Simulation summary

C₅H₇N₃O₃ (P2₁/c) by r2SCAN+rVV10 → m_e* 8.80 mₑ
PbNa (I4₁/acd) by DFT-r2SCAN → m_e* 0.26 mₑ
TaLiSiO₅ (C2/c) by DFT-r2SCAN → m_e* 1.30 mₑ
In₂ZnTe₂S₂ (P1) by r2SCAN+rVV10 → m_e* 0.17 mₑ
C11H10N2O2 (P21) by r2SCAN+rVV10 → m_e* 6.30 mₑ
K2CrO3(SO4) (P21/c) by DFT-r2SCAN → m_e* 25.00 mₑ
Ag₂BaS₂ (Pnma) by DFT-r2SCAN → m_e* 0.27 mₑ
MnMgF₄ (Cmmm) by r2SCAN+U → m_e* 0.53 mₑ
AmYBa₂O₆ (Fm3̄m) by DFT-r2SCAN → m_e* 38.00 mₑ
AcCmZr₂O₇ (Imma) by DFT-r2SCAN → m_e* 0.66 mₑ
C₆H₁₆N₄O₆ (P2₁/c) by r2SCAN+rVV10 → m_e* 28.00 mₑ
ULi₃O₄ (I4/mmm) by r2SCAN+U → m_e* 2.60 mₑ
ZnGe₂Br₆ (C2/c) by r2SCAN+rVV10 → m_e* 0.50 mₑ
K₂H₃PO₈Se (Pc) by DFT-r2SCAN → m_e* 0.74 mₑ
Np₂LiRbSe₄ (Cmcm) by r2SCAN+rVV10 → m_e* 0.18 mₑ
MoScSr₂O₆ (C2/m) by r2SCAN+U → m_e* 0.99 mₑ